DFT results

r2SCAN+rVV10 run on rhombohedral I12 Np1 Se2 in R-3m, #166 finished: minimum Se–I interatomic distance = 2.61 Å, minimum Np–I interatomic distance = 3.01 Å
r2SCAN+rVV10 run on orthorhombic Bi5 Nb3 O15 in Pnc2, #30 finished: minimum Nb–O interatomic distance = 1.77 Å, minimum Bi–O interatomic distance = 2.11 Å
r2SCAN run on orthorhombic Ni5 Zn1 in Pmmn, #59 finished: dNN(Ni–Ni) = 2.44 Å, minimum Ni–Zn interatomic distance = 2.48 Å
r2SCAN run on monoclinic Al8 La3 Pt3 in C2/m, #12 finished: minimum Pt–Al interatomic distance = 2.54 Å, minimum La–Al interatomic distance = 3.07 Å
r2SCAN run on monoclinic F8 Ge1 Hg2 in C2/m, #12 finished: minimum Ge–F interatomic distance = 1.78 Å, minimum Hg–F interatomic distance = 2.23 Å
r2SCAN run on MgAl2TeS6 in C2/c finished: minimum Al–S interatomic distance = 2.23 Å, minimum Mg–S interatomic distance = 2.50 Å, minimum Te–S interatomic distance = 2.50 Å
r2SCAN run on hexagonal Al3 Ni1 Pd1 Rh1 Zr3 in P-6, #174 finished: minimum Ni–Al interatomic distance = 2.46 Å, minimum Pd–Al interatomic distance = 2.74 Å, minimum Zr–Rh interatomic distance = 2.74 Å
r2SCAN run on tetragonal Cr1 In5 Y1 in P4/mmm, #123 finished: minimum Cr–In interatomic distance = 2.81 Å, dNN(In–In) = 3.08 Å, minimum Y–In interatomic distance = 3.25 Å
r2SCAN+rVV10 run on LaInCl4 in Pnma finished: minimum La–Cl interatomic distance = 2.89 Å, minimum In–Cl interatomic distance = 3.05 Å
r2SCAN run on trigonal Ba6 Pt1 Rh2 in P-31m, #162 finished: minimum Ba–Rh interatomic distance = 3.07 Å, minimum Ba–Pt interatomic distance = 3.21 Å
r2SCAN+U run on triclinic Li1 Mn2 O10 P2 in P1, #1 finished: minimum P–O interatomic distance = 1.53 Å, minimum Mn–O interatomic distance = 1.81 Å, minimum Li–O interatomic distance = 1.91 Å
r2SCAN+rVV10 run on PaOSBr in R3m finished: minimum Pa–O interatomic distance = 2.22 Å, minimum Pa–S interatomic distance = 2.75 Å, minimum O–Br interatomic distance = 2.98 Å
r2SCAN run on tetragonal Eu1 K2 O12 P4 in I-4, #82 finished: minimum P–O interatomic distance = 1.48 Å, minimum Eu–O interatomic distance = 2.50 Å, minimum K–O interatomic distance = 2.78 Å
r2SCAN+rVV10 run on triclinic Br4 Cu1 Li1 Rb1 in P-1, #2 finished: minimum Cu–Br interatomic distance = 2.37 Å, minimum Li–Br interatomic distance = 2.56 Å, minimum Rb–Br interatomic distance = 3.48 Å
r2SCAN run on monoclinic Br1 Ce1 O4 Ta1 in C2/m, #12 finished: minimum Ta–O interatomic distance = 1.84 Å, minimum Ce–O interatomic distance = 2.19 Å, minimum Ce–Br interatomic distance = 3.00 Å
r2SCAN run on MgCd(AsO4)F in C2/c finished: minimum As–O interatomic distance = 1.69 Å, minimum Mg–F interatomic distance = 1.93 Å, minimum Cd–F interatomic distance = 2.23 Å
r2SCAN run on Mn3P2 in Pnma finished: minimum Mn–P interatomic distance = 2.34 Å
r2SCAN run on hexagonal C2 Cu1 In1 Zr4 in P-6m2, #187 finished: minimum Zr–C interatomic distance = 2.29 Å, minimum Zr–Cu interatomic distance = 2.79 Å, minimum Zr–In interatomic distance = 3.17 Å
r2SCAN run on orthorhombic Mo1 Nb1 Pt6 in Pmm2, #25 finished: minimum Mo–Pt interatomic distance = 2.73 Å, dNN(Pt–Pt) = 2.73 Å, minimum Nb–Pt interatomic distance = 2.76 Å
r2SCAN+U run on monoclinic Ba2 O6 Pu1 Sb1 in C2/m, #12 finished: minimum Sb–O interatomic distance = 2.00 Å, minimum Pu–O interatomic distance = 2.32 Å, minimum Ba–O interatomic distance = 2.78 Å
r2SCAN+rVV10 run on monoclinic Ni1 Pt5 Te12 in C2/m, #12 finished: minimum Ni–Te interatomic distance = 2.60 Å, minimum Pt–Te interatomic distance = 2.67 Å
r2SCAN run on orthorhombic Al1 Mg14 Mn1 in Amm2, #38 finished: minimum Mg–Al interatomic distance = 3.02 Å, minimum Mg–Mn interatomic distance = 3.02 Å, dNN(Mg–Mg) = 3.05 Å
r2SCAN+U run on monoclinic Fe2 Li1 Na1 O12 Si4 in C2, #5 finished: minimum Si–O interatomic distance = 1.60 Å, minimum Fe–O interatomic distance = 1.92 Å, minimum Li–O interatomic distance = 2.02 Å, minimum Na–O interatomic distance = 2.34 Å
r2SCAN run on tetragonal Ga4 Ir1 Pd3 Sr2 in P-4m2, #115 finished: minimum Ir–Ga interatomic distance = 2.51 Å, minimum Pd–Ga interatomic distance = 2.51 Å, minimum Sr–Ga interatomic distance = 3.33 Å
r2SCAN+rVV10 run on orthorhombic Bi2 Mg6 Sn1 in Immm, #71 finished: minimum Mg–Sn interatomic distance = 2.87 Å, minimum Mg–Bi interatomic distance = 2.99 Å, dNN(Mg–Mg) = 2.99 Å
r2SCAN+rVV10 run on rhombohedral Ag1 Se3 U1 in R-3, #148 finished: minimum U–Se interatomic distance = 2.75 Å, minimum Ag–Se interatomic distance = 2.77 Å
r2SCAN run on La3RhPdPtSn3 in P-6 finished: minimum Rh–Sn interatomic distance = 2.80 Å, minimum Pd–Sn interatomic distance = 2.95 Å, minimum Pt–Sn interatomic distance = 2.98 Å, minimum La–Pt interatomic distance = 3.10 Å
r2SCAN+rVV10 run on triclinic C12H8IN3 in P-1, #2 finished: minimum C–H interatomic distance = 1.08 Å, dNN(N–N) = 1.18 Å, dNN(C–C) = 1.38 Å, minimum C–I interatomic distance = 2.11 Å
r2SCAN+rVV10 run on C28H34CoN4O12 in P-1 finished: minimum Co–O interatomic distance = 2.07 Å
r2SCAN run on orthorhombic Co1 Ga1 Zn2 in Pmmn, #59 finished: minimum Co–Ga interatomic distance = 2.48 Å, dNN(Zn–Zn) = 2.53 Å
r2SCAN+rVV10 run on orthorhombic K2 Pa2 S5 in Cmce, #64 finished: minimum Pa–S interatomic distance = 2.72 Å, minimum K–S interatomic distance = 3.16 Å
r2SCAN+U+rVV10 run on trigonal Ag1 Cl6 Cr1 Sn1 in P312, #149 finished: minimum Cr–Cl interatomic distance = 2.37 Å, minimum Ag–Cl interatomic distance = 2.69 Å, minimum Sn–Cl interatomic distance = 2.83 Å